DFT results

Q: What does r2SCAN give for La2IrPt [Amm2]?
A: The average net Bader charge per La atom is 1.46 e, the average net Bader charge per Ir atom is -1.50 e and the average net Bader charge per Pt atom is -1.42 e.

Q: What does r2SCAN+rVV10 give for Tl<sub>3</sub>ThNp<sub>2</sub>Te<sub>6</sub> [C2/m, no. 12]?
A: The average net Bader charge per Tl atom is 0.49 e, the average net Bader charge per Th atom is 1.92 e, the average net Bader charge per Np atom is 1.56 e and the average net Bader charge per Te atom is -1.09 e.

Q: What does r2SCAN give for LaZr<sub>2</sub>Si<sub>4</sub> [Immm, no. 71]?
A: The average net Bader charge per La atom is 1.30 e, the average net Bader charge per Zr atom is 1.40 e and the average net Bader charge per Si atom is -1.02 e.

Q: What does r2SCAN give for Ca<sub>2</sub>ScRh<sub>4</sub>Sb<sub>3</sub> [P-4m2, no. 115]?
A: The average net Bader charge per Ca atom is 1.42 e, the average net Bader charge per Sc atom is 1.50 e, the average net Bader charge per Rh atom is -0.97 e and the average net Bader charge per Sb atom is -0.16 e.

Task: estimate the r2SCAN result for Pr5GeSi2 [I4/mcm].
Answer: average net Bader charge per Pr atom 1.08 e, average net Bader charge per Ge atom -2.03 e and average net Bader charge per Si atom -1.67 e

Task: estimate the r2SCAN+U+rVV10 result for In4CrCl7 [C2/m].
Answer: average net Bader charge per In atom 0.85 e, average net Bader charge per Cr atom 1.52 e and average net Bader charge per Cl atom -0.70 e

Q: What does r2SCAN+rVV10 give for C8H11N3O6S [P-1]?
A: The average net Bader charge per C atom is 0.48 e, the average net Bader charge per H atom is 0.42 e, the average net Bader charge per O atom is -1.32 e, the average net Bader charge per N atom is -1.33 e and the average net Bader charge per S atom is 3.39 e.

Q: What does r2SCAN give for Ra2AlH7 [C2/c]?
A: The average net Bader charge per Ra atom is 1.51 e, the average net Bader charge per Al atom is 2.34 e and the average net Bader charge per H atom is -0.77 e.

Q: What does r2SCAN+U give for CuCr<sub>2</sub>WO<sub>8</sub> [Cmmm, no. 65]?
A: The average net Bader charge per Cu atom is 1.33 e, the average net Bader charge per Cr atom is 2.06 e, the average net Bader charge per W atom is 3.23 e and the average net Bader charge per O atom is -1.09 e.

Task: estimate the r2SCAN+rVV10 result for Cs6OCl4 [R-3c].
Answer: average net Bader charge per Cs atom 0.81 e, average net Bader charge per O atom -1.45 e and average net Bader charge per Cl atom -0.86 e

Task: estimate the r2SCAN result for CaRh<sub>6</sub>Si<sub>3</sub>As [P-6m2, no. 187].
Answer: average net Bader charge per Ca atom 1.40 e, average net Bader charge per Rh atom -0.57 e, average net Bader charge per Si atom 0.62 e and average net Bader charge per As atom 0.15 e

Q: What does r2SCAN give for CaSc5Au6 [Immm]?
A: The average net Bader charge per Ca atom is 1.37 e, the average net Bader charge per Sc atom is 1.66 e and the average net Bader charge per Au atom is -1.61 e.

Task: estimate the r2SCAN+rVV10 result for Na3Ba2PaSe6 [C2/m].
Answer: average net Bader charge per Na atom 0.86 e, average net Bader charge per Ba atom 1.42 e, average net Bader charge per Pa atom 2.20 e and average net Bader charge per Se atom -1.27 e

Task: estimate the r2SCAN result for Ca<sub>6</sub>Ni<sub>2</sub>Ag [Immm, no. 71].
Answer: average net Bader charge per Ca atom 1.14 e, average net Bader charge per Ni atom -1.92 e and average net Bader charge per Ag atom -2.16 e

Q: What does r2SCAN give for ThCr2Si2-type BaNi<sub>2</sub>As<sub>2</sub>?
A: The average net Bader charge per Ba atom is 1.31 e, the average net Bader charge per Ni atom is 0.05 e and the average net Bader charge per As atom is -0.70 e.

Task: estimate the r2SCAN+rVV10 result for monoclinic Cs2AlCl5 [P2_1/c, No. 14].
Answer: average net Bader charge per Cs atom 0.88 e, average net Bader charge per Al atom 2.46 e and average net Bader charge per Cl atom -0.84 e